Computed values

* RbK2I3 [P-3m1]: vdW-DF single-crystal elastic constant C13 10.24 GPa, single-crystal elastic constant C33 17.36 GPa, single-crystal elastic constant C44 10.06 GPa, Poisson's ratio (Hill) 0.288, longitudinal wave velocity of the polycrystalline aggregate 2.598 km/s, isotropic aggregate V_S 1.417 km/s